Simulation summary

reduced-density amorphous InGaZnO4 (ρ = 4.75 g cm⁻³), O atom (bonded to 2 In and 1 Ga; 3.89 Å from the defect) at an O vacancy (charge +2; the missing O was bonded to 3 In; nearest metals In at 2.3 Å, In at 2.5 Å, In at 2.7 Å, Ga at 3.2 Å and Ga at 3.6 Å) by r2SCAN (remark: not checked against measurements; a learned potential made the glass; without the cell's charged background, about 0.2 eV higher per unit of positive charge; with the core hole its sign may differ) => initial-state chemical shift of the O 1s binding energy from its mean in the defect-free film 0.56 eV, initial-state contribution to the O 1s binding energy shift, referenced to the same atom with no defect present 0.19 eV